Computed values

crystal & system & method & remark & result \\
\hline
Sn diffusion along the Si-terminated 3C-SiC(111)/Cu(111) coincidence interface & near-coincidence 13:9 cell, rotated through 13.9°, SiC layer under -1.4% and -1.4% in-plane strain & DFT (PBEsol) & the same calculation in r2SCAN missed its lab check; an idealized interface & energy of the substitutional Sn above the most stable state of Sn there 0.00 eV; energy of the pair of substitutional Sn and a vacancy on Cu sites above the most stable state of Sn there 0.76 eV \\
interfacial diffusion of Sn along the Ti-terminated Ir(111)–TiN(111) coincidence boundary & near-coincidence 16:13 cell, rotated through 13.9°, TiN layer under 0.8% and 0.8% in-plane strain & DFT (PBEsol) & the same calculation in r2SCAN missed its lab check; an idealized interface & energy of the substitutional Sn above the most stable state of Sn there 0.00 eV \\